Simulation summary

PBEsol run on tetragonal ZrO₂ in P42/nmc with Sn at 3.12% of the cation sites and uncompensated O vacancies at 1.56% of the O sites, fully relaxed, single Zr₃₁SnO₆₃ SQS (remark: not checked against measurements) finished: mean optical permittivity = 5.68
rev-vdW-DF2 run on unmodified molybdenum (110), ordered monolayer of the phosphonic acid C11H25O4P (R-PO(OH)2 → RPO3H* + ½ H2, R = 11-hydroxyundecyl), surface density 3.58 molecules per nm², 1 in each cell (remark: this kind of calculation missed its lab check; such tilts were far too large) finished: tilt of the tails from the surface normal = 53 degrees
LAK ΔSCF on r2SCAN geometries run on orthorhombic Hf₀.₅Zr₀.₅O₂ MIM structure with W(001) electrodes, O atom (bonded to 1 W at 2.00 Å and 3 Zr at 2.12 to 2.44 Å; 1.9 Å into the orthorhombic Hf0.5Zr0.5O2 from the electrode's outer plane that the polarization points away from) in a stack (remark: atoms' shifts narrowly missed their lab check; one small model of the interface; the oxide's binding energies are probably too high) finished: core-level O 1s binding energy (from the Fermi level, calibrated to one measured line) = 530.63 eV
PBEsol run on nickel silicide (NiSi) (Pnma), random distribution of interstitial carbon, 6.2 for every 100 sites of the host lattice, starting from the site picked by a density functional theory search (remark: the interstitials may not be on their most stable site; a cell changed shape, which a film might not allow; not fully relaxed) finished: density of states at the Fermi level = 0.33 states/(eV atom)